Simulation summary

At the r²SCAN level, PdSi₂₃O₄₈ (space group C2, No. 5) shows a crystal density of 2.75 g cm⁻³, an energy relative to competing phases of 57 meV atom⁻¹ and a cohesive energy of 6.30 eV atom⁻¹.
According to r2SCAN+rVV10, Ca₃SnSe₄ (calcium tin selenide) (space group Pm3̄m, No. 221) has a formation enthalpy of -1.86 eV atom⁻¹.
According to HSE06+D3, WMo₂S₁₄ (tungsten molybdenum sulfide) (space group P312, No. 149) has a calculated minimum vertical gap between the valence and conduction bands of 2.39 eV and a crystal density of 3.53 g cm⁻³.
According to r²SCAN, Sc2CoGe6 (space group Cmce) has a cell volume per atom of 17.4 Å³/atom.
According to r²SCAN, a (110) slab of TiNbN₂ (titanium niobium nitride) (space group P4/mmm, No. 123) has a r²SCAN adsorption energy of F of -1.99 eV.
According to r2SCAN+rVV10, intermetallic PdPtHg₂Bi₂ (space group P1̄, No. 2) has a cell volume per atom of 22.8 Å³/atom.
At the r²SCAN level, CsCl-type TmIr (elements: metals) shows a minimum site-exchange energy of two unlike atoms of 4.89 eV.
According to r²SCAN, the (211) surface of Be2Si2SbAs3 (space group C2) (remark: may be polar) has a surface energy of 1.04 J m⁻².
At the r²SCAN level, Pb₁₅GdGeS₁₅ (space group I4mm, No. 107) shows a formation enthalpy of -0.69 eV atom⁻¹.
At the r²SCAN level, zinc molybdenum oxide (space group Cmcm, No. 63) shows a formation enthalpy of -1.97 eV atom⁻¹. Experimentally, ZnMoO4 (P-1) has a formation enthalpy of -1139.7 kJ/mol, or -1.9687 eV/atom.
At the RPBE level, the (101̄2) intermetallic Sc₂Co₃Ga surface (space group P6₃/mmc, No. 194) (remark: on (10−12), next to Co and Sc, at a higher saddle than the lowest, with the bond at 1.30 Å) shows a transition-state energy ETS for dissociative adsorption of N₂ with the RPBE functional of -0.09 eV.
According to r²SCAN, HfNbO₄ (hafnium niobium oxide) (space group P2₁2₁2, No. 18) has a formation enthalpy of -3.24 eV atom⁻¹.
According to r²SCAN, Y4Au3ZnPb4 (space group P-43m) has a bulk elastic modulus of 72 GPa.
At the r²SCAN level, strontium monoxide (space group P2₁/c, No. 14) shows a crystal density of 4.76 g cm⁻³, an energy relative to competing phases of 105 meV atom⁻¹ and a cohesive energy of 5.19 eV atom⁻¹. Experimentally, SrO (Fm-3m) has a cohesive energy of 5.2 eV per atom (atomization enthalpy at 298 K, from measured heats, thermochemical cycle). Experimentally, SrO (rock salt, Fm-3m) has a density of 5.009 g/cm³ (polycrystal).
At the r²SCAN level, the (100) intermetallic Sm₄RhSn₄ surface (space group C2/m, No. 12) shows a surface energy of 1.02 J m⁻².
According to r²SCAN, AgPd₃S₄ (silver palladium sulfide) (space group P2/m, No. 10) has a crystal density of 6.31 g cm⁻³, a cohesive energy of 3.73 eV atom⁻¹ and a DOS at the Fermi level of 0.284 per eV per atom.
At the r2SCAN+rVV10 level, K₂Zn(N₃)N (space group P2/m, No. 10) shows a calculated Eg of 1.26 eV.
At the HSE level, Li3Sb4O12 (space group P-1) shows a calculated minimum vertical gap between the valence and conduction bands of 2.03 eV and a calculated E_gap with SO coupling of 1.94 eV.
At the r²SCAN level, intermetallic Co₃Pt₇Ga₂ (space group Immm, No. 71) shows a crystal density of 16.46 g cm⁻³, an energy relative to competing phases of 23 meV atom⁻¹, a cohesive energy of 5.28 eV atom⁻¹ and a DOS at the Fermi level of 0.58 per eV per atom.
According to r²SCAN, intermetallic BaAg₅ (space group P6/mmm, No. 191) has a crystal density of 8.26 g cm⁻³, an energy relative to competing phases of -10 meV atom⁻¹, a cohesive energy of 2.89 eV atom⁻¹ and a DOS at the Fermi level of 0.56 per eV per atom.
At the r2SCAN+rVV10 level, RbSn₂As₂ (rubidium tin arsenide) (space group P3̄m1, No. 164) shows a formation enthalpy of -0.33 eV atom⁻¹.
According to r²SCAN, YbRhGaGe (space group Pnma) has a cell volume per atom of 17.8 Å³/atom.
According to the study of a defect (r2SCAN+rVV10, against HSE06's band edges), an interstitial H atom in W₃MoSe₂S₆ (space group P6₃/mmc, No. 194) has a formation energy of the defect with the Fermi level at mid-gap, under growth conditions that favour it of 2.04 eV.
According to r2SCAN+rVV10, Bi2S3 (space group Fddd) has a crystal density of 6.07 g cm⁻³, an energy relative to competing phases of 46 meV atom⁻¹ and a cohesive energy of 3.27 eV atom⁻¹. Experiment gives Bi2S3 (Pnma) a cohesive energy of 2.89 eV per atom (heats of formation). Experiment gives Bi2S3 (bismuthinite, Pnma) a density of 6.81 g/cm³ (calculated from cell, X-ray).
According to HSE, Na18MnV5Cl36 (space group P-1) (remark: the magnetic order is undecided) has a net magnetic moment μ of 0.23 Bohr magnetons per atom.
According to r²SCAN, RbAg₂Se₂ (rubidium silver selenide) (space group P3̄m1, No. 164) has a cell volume per atom of 27.4 Å³/atom.
According to r²SCAN, yttrium barium cuprate (space group Pmmm, No. 47) has a largest site-resolved magnetic moment of 0.40 μB, a Js of 0.00 T, a magnitude of the spin polarisation P at the Fermi energy of 0.00 % and a ferromagnetic stabilization energy relative to the lowest competing magnetic order of -26.1 meV per magnetic atom.
At the r²SCAN level, Ba₂Gd₂Co₆B₆Br (space group P4/nmm, No. 129) (remark: the magnetic order is undecided) shows a net magnetic moment μ of 0.00 Bohr magnetons per atom.
According to r2SCAN+rVV10, AgAlSeS (space group I2₁2₁2₁, No. 24) has a net magnetic moment μ of 0.00 Bohr magnetons per atom.
According to r²SCAN, the (11-2) surface of NaLaMgTeO6 (space group Pc) has a surface energy of 1.35 J m⁻².
According to GGA-PBEsol, the (210) surface of MgAuIn (space group F-43m) has a surface energy of 0.93 J m⁻².
At the r²SCAN level, Y₇AmB₁₆ (yttrium americium boride) (space group P6/mmm, No. 191) shows a G-modulus of 150 GPa and a Young's modulus E of 344 GPa.